{"compound": "an Al vacancy near the interface of pseudomorphic Al0.5Ga0.5N on GaN(0001)", "system": "6.0 Å into the Al0.5Ga0.5N from interface 2, the N face, (000-1), of GaN against Al0.5Ga0.5N, at a site bonded to 4 N, Fermi level at the VBM of GaN, against fcc Al", "method": "HISS", "remark": "one site in one model; a broken-symmetry spin state; a hybrid's energy for a metal is a doubtful reference; not checked against measurements", "ΔHf (q = +1) [eV]": 8.82}
{"compound": "O interstitial near the amorphous ZrO2/amorphous Al2O3 interface", "system": "5.3 Å from interface 1 on the amorphous ZrO2 side, Fermi level at the a-ZrO2 VBM, O2 molecules as reference, 3 Zr neighbours (q = +2), 3 Zr neighbours (q = -2)", "method": "r²SCAN", "remark": "one site in one model; the defect moves or rebonds away from this site; not converged with the cell's size; its depth differs with its charge; not checked against measurements", "ΔHf (q = +2) [eV]": 0.08}
{"compound": "F on O's site in amorphous Ga-Zn oxide (Ga:Zn = 5:1)", "system": "at an O site originally bonded to Ga at 1.90 Å, Ga at 1.92 Å, Zn at 2.01 Å, Zn at 2.12 Å, Fermi level at the conduction band minimum, against ½F2 and ½O2", "method": "HSE06", "remark": "a learned potential made the glass; not checked against measurements; one site in one model; includes a lasting rearrangement of the glass", "charged-state formation energy (q = +1) [eV]": -0.39}
{"compound": "C2H5 adsorbed on Mo(110) precovered with 1.1 PhMe per nm²", "system": "1.75 nm² cell", "method": "RPBE//rev-vdW-DF2", "remark": "the same calculation in rev-vdW-DF2 missed its lab check on clean surfaces", "formation energy (reference species: CH4(g), H2(g)) [eV]": 1.46}
{"compound": "K interstitial near the amorphous SiO2/amorphous InGaZnO4 interface", "system": "2.0 Å into the amorphous SiO2 from interface 2, bonded to 6 O at charge +1, Fermi level at the VBM of amorphous InGaZnO4, against bcc K", "method": "HISS", "remark": "one site in one model; a hybrid's energy for a metal is a doubtful reference; not checked against measurements", "ΔHf (q = +1) [eV]": -5.55}
{"compound": "F_i defect in amorphous Ga-Zn oxide, cation ratio Ga:Zn = 1:2", "system": "site where it relaxes to a fluoride ion in the -1 charge state, d(F–Zn) = 2.00, 2.15, 2.24 Å, EF = EC, μ_F = ½E(F2)", "method": "DD-PBE0", "remark": "a learned potential made the glass; not checked against measurements; one site in one model", "charged-state formation energy (q = -1) [eV]": -4.58}
{"compound": "interstitially incorporated O2 molecule in amorphous gallium-zinc oxide (Ga:Zn molar ratio of 1:1)", "system": "adjacent to a void, where the 0 charge state is a spin-triplet O2 molecule with one O coordinated to Zn at 2.33 Å and the other to no cation, EF at the conduction band edge, with respect to gaseous O2", "method": "HSE06 (relaxed in HSE06)", "remark": "a learned potential made the glass; not checked against measurements, and a related check on crystals missed; without dispersion; one site in one model; includes a lasting rearrangement of the glass", "charged-state formation energy (q = -2) [eV]": -1.46}
{"compound": "O-precovered Ru(0001) (5.9 O per nm²) with adsorbed CHOH", "system": "supercell area of 1.02 nm²", "method": "rev-vdW-DF2", "remark": "this method missed its lab check on clean surfaces", "formation energy E_f with respect to gaseous CH4, H2O and H2 [eV]": 1.18}
{"compound": "SiH2I at Ni-terminated Ni2Si(100) (δ phase, b < a < c axis convention) precovered by 5.7 CO per nm²", "system": "supercell area of 1.05 nm²", "method": "RPBE//rev-vdW-DF2", "remark": "the same calculation in rev-vdW-DF2 missed its lab check on clean surfaces; the layer rearranges into a higher form than its reference, and a lower one may exist", "formation energy E_f with respect to gaseous SiH4, HI and H2 [eV]": -1.13}
{"compound": "CH2CHCH adsorbed on Ir(100)", "method": "RPBE//rev-vdW-DF2", "remark": "the same calculation in rev-vdW-DF2 missed its lab check", "formation energy (reference species: CH4(g), H2(g)) [eV]": 2.78}
{"compound": "CHC adsorbed on Al-terminated D023-ZrAl3(110)", "method": "rev-vdW-DF2", "remark": "this method missed its lab check", "formation energy (reference species: CH4(g), H2(g)) [eV]": 3.06}
{"compound": "O at an interstitial site in low-density amorphous InGaZnO4, ρ = 5.24 g cm⁻³", "system": "at a site where it rests at charge 0 as a peroxide ion, with O bonded to Ga at 1.94 Å, Ga at 1.97 Å, and O bonded to Zn at 1.97 Å, In at 2.34 Å, Fermi level at the conduction band minimum, against ½O2", "method": "HSE06 (relaxed in HSE06)", "remark": "a learned potential made the glass; not checked against measurements, and a related check on crystals missed; one site in one model; a lower form exists; includes a lasting rearrangement of the glass", "charged-state formation energy (q = -2) [eV]": -0.91}
{"compound": "Rh(cod)Cp adsorbed on Rh(111) precovered with 7.6 O per nm²", "system": "1.57 nm² cell, cod: 1,5-cyclooctadiene", "method": "r2SCAN+rVV10//rev-vdW-DF2", "remark": "the same calculation in rev-vdW-DF2 missed its lab check on clean surfaces; the layer has a lower arrangement that the search missed; the search may have missed a lower arrangement of the layer; the slab's lower magnetic state isn't used", "formation energy (against Rh(cod)Cp(g)) [eV]": -1.67, "change in adsorbate binding energy from the clean surface (positive = weakened, negative = strengthened) [eV]": 0.25}
{"compound": "nickel disilicide", "space_group": "Fm-3m", "system": "neutral Ni vacancy defect, chemical potentials bounded by the elemental phases or spontaneous vacancy formation, competing compounds not considered", "method": "r²SCAN", "remark": "not checked against measurements", "defect formation energy (Ni-rich) [eV]": 1.78, "defect formation energy (Si-rich) [eV]": 1.45}
{"compound": "O interstitial in amorphous In-Ga-Zn-O (In:Ga:Zn = 2:1:2)", "system": "at a site where it rests at charge 0 as a peroxide ion, with O bonded to Ga at 1.93 Å, In at 2.32 Å, In at 2.50 Å, and O bonded to Ga at 1.99 Å, Zn at 2.05 Å, Fermi level at the conduction band minimum, against ½O2", "method": "HSE06 (relaxed in HSE06)", "remark": "a learned potential made the glass; not checked against measurements, and a related check on crystals missed; one site in one model; includes a lasting rearrangement of the glass", "charged-state formation energy (q = -1) [eV]": 0.53, "charged-state formation energy (q = -2) [eV]": -0.69}
{"compound": "Al(C2H5)F on the Al-terminated (10-11) surface of Ni2Al3", "method": "RPBE//rev-vdW-DF2", "remark": "the same calculation in rev-vdW-DF2 missed its lab check", "formation energy relative to Al(s), CH4(g), HF(g) and H2(g) [eV]": -0.47}
{"compound": "interstitial H near the interface of amorphous HfO2 on amorphous In2O3", "system": "3.2 Å into the amorphous In2O3 from interface 1, bonded to 1 O at charge +1, bonded to 1 In at charge -1, Fermi level at the VBM of amorphous In2O3, against H2 molecules", "method": "HSE06", "remark": "one site in one model; not converged with the cell's size; not checked against measurements", "ΔHf (q = -1) [eV]": 3.81}
{"compound": "SiH2Cl adsorbed on Ru/Si-terminated CsCl-type RuSi(110) precovered with 2.1 tmm per nm²", "system": "0.97 nm² cell, tmm: trimethylenemethane", "method": "optB88-vdW//rev-vdW-DF2", "remark": "the same calculation in rev-vdW-DF2 missed its lab check on clean surfaces", "formation energy E_f with respect to gaseous SiH4, HCl and H2 [eV]": -2.29, "change in adsorbate binding energy from the clean surface (positive = weakened, negative = strengthened) [eV]": -0.15}
{"compound": "O interstitial near the amorphous HfO2/amorphous Al2O3 interface", "system": "in a-HfO2 4.4 Å from interface 2, nearest neighbours 1 Hf + 2 O when q = +2, 3 Hf when q = -2, EF set at the a-HfO2 valence-band edge, reference O2 molecules", "method": "HSE06", "remark": "one site in one model; not checked against measurements", "ΔHf (q = +2) [eV]": 0.25, "ΔHf (q = +1) [eV]": 0.19, "ΔHf (q = 0) [eV]": 0.90}
{"compound": "interstitial O near the interface of amorphous Al2O3 on amorphous In3GaZn2O8", "system": "2.3 Å into the amorphous Al2O3 from interface 1, bonded to 2 O at charge +2, bonded to 1 Al + 1 In + 1 Zn at charge -2, Fermi level at the VBM of amorphous In3GaZn2O8, against O2 molecules", "method": "HISS", "remark": "one site in one model; the defect moves or rebonds away from this site; not checked against measurements", "ΔHf (q = 0) [eV]": 1.40}
{"compound": "Hf(CpH) adsorbed on Hf/N-terminated HfN(100)", "method": "r2SCAN+rVV10//rev-vdW-DF2", "remark": "the same calculation in rev-vdW-DF2 missed its lab check; some starts fell apart, so it may be short-lived", "formation energy with Hf(s), CH4(g) and H2(g) as reference states [eV]": 5.96}
{"compound": "CH3CH2CH2CH2 on the θ-CuAl2(101) surface terminated by Al and Cu", "method": "optB88-vdW//rev-vdW-DF2", "remark": "the same calculation in rev-vdW-DF2 missed its lab check", "formation energy (reference species: CH4(g), H2(g)) [eV]": 1.97}
{"compound": "Ti(CH3)Cp2 adsorbed on N/Ti-terminated TiN(100)", "method": "RPBE//rev-vdW-DF2", "remark": "the same calculation in rev-vdW-DF2 missed its lab check", "formation energy with Ti(s), CH4(g) and H2(g) as reference states [eV]": 13.35}
{"compound": "F-for-O substitution in amorphous In-Zn oxide with 1 In to every 5 Zn", "system": "O site with original O–Zn bond lengths of 1.96, 1.99, 2.01 and 2.09 Å, EF at the CBM, referenced to ½F2 and ½O2", "method": "r²SCAN", "remark": "a learned potential made the glass; not checked against measurements; one site in one model; includes a lasting rearrangement of the glass", "charged-state formation energy (q = +1) [eV]": -2.05}
{"compound": "a-La2O3/a-HfO2 interface with a nearby oxygen vacancy", "system": "5.7 Å deep in amorphous La2O3 measured from interface 1, site bonded to 4 La atoms, Fermi level at its own VBM, O2 molecules as reservoir", "method": "HSE06", "remark": "one site in one model; a lower electronic state wasn't relaxed; not checked against measurements", "ΔHf (q = 0) [eV]": 6.23}
{"compound": "CN on Al/Cu-terminated η2-CuAl(001) (axis setting b < c < a)", "method": "rev-vdW-DF2", "remark": "this method missed its lab check", "formation energy E_f with respect to gaseous CH4, NH3 and H2 [eV]": 1.90}
{"compound": "an O vacancy near the interface of orthorhombic Hf0.5Zr0.5O2(100) on amorphous Al2O3", "system": "0.7 Å into the amorphous Al2O3 from interface 1, at a site bonded to 2 Al + 1 Hf, Fermi level at the VBM of orthorhombic Hf0.5Zr0.5O2, against O2 molecules", "method": "HISS", "remark": "one site in one model; a lower structure may be missing; not checked against measurements", "ΔHf (q = +2) [eV]": -3.66}
{"compound": "C at an interstitial site near the interface between (1-100)-oriented 4H-SiC and its SiO2 overlayer", "system": "1.2 Å into the amorphous SiO2 from interface 2, bonded to 1 C + 3 Si at charge +2, bonded to 4 Si at charge -2, Fermi level at the VBM of 4H-SiC, against graphite", "method": "r²SCAN", "remark": "one site in one model; includes a wider rearrangement of the stack; the defect moves or rebonds away from this site; not checked against measurements", "ΔHf (q = +1) [eV]": 1.65, "ΔHf (q = -1) [eV]": 3.83, "ΔHf (q = -2) [eV]": 6.60}
{"compound": "TaI adsorbed on Al-terminated Al3Ta(110) precovered with 9.3 C per nm²", "system": "1.4 nm² cell", "method": "optB88-vdW//rev-vdW-DF2", "remark": "the same calculation in rev-vdW-DF2 missed its lab check on clean surfaces; the surface itself rearranges; the layer rearranges into a lower form than its reference; the layer has a lower arrangement that the search missed; the search may have missed a lower arrangement of the layer; may include a further rebuilding of the surface", "formation energy with Ta(s), HI(g) and H2(g) as reference states [eV]": -2.40, "change in adsorbate binding energy from the clean surface (positive = weakened, negative = strengthened) [eV]": -2.06}
{"compound": "Ga_Al near the Al2O3/Al0.25Ga0.75N(0001) interface", "system": "4.8 Å into the amorphous Al2O3 from interface 2, the N face, (000-1), of Al0.25Ga0.75N against Al2O3, at a site bonded to 5 O, Fermi level at the VBM of Al0.25Ga0.75N, against α-Ga and fcc Al", "method": "HISS", "remark": "one site in one model; a hybrid's energy for a metal is a doubtful reference; not checked against measurements", "ΔHf (q = 0) [eV]": 3.31}
{"compound": "W(cyclo[CCHCHCHCHCH]) adsorbed on Si-terminated tetragonal WSi2(112) precovered with 14.5 Si per nm²", "system": "supercell area of 1.24 nm²", "method": "r2SCAN+rVV10//rev-vdW-DF2", "remark": "the same calculation in rev-vdW-DF2 missed its lab check on clean surfaces; the surface itself rearranges; the layer rearranges into a higher form than its reference, and a lower one may exist; the search may have missed a lower arrangement of the layer", "formation energy with W(s), CH4(g) and H2(g) as reference states [eV]": 7.20, "change in adsorbate binding energy from the clean surface (positive = weakened, negative = strengthened) [eV]": 1.15}
{"compound": "CH3NH on the mixed aluminum/ruthenium-terminated RuAl (110) surface", "method": "rev-vdW-DF2", "remark": "this method missed its lab check", "formation energy E_f with respect to gaseous CH4, NH3 and H2 [eV]": 0.26}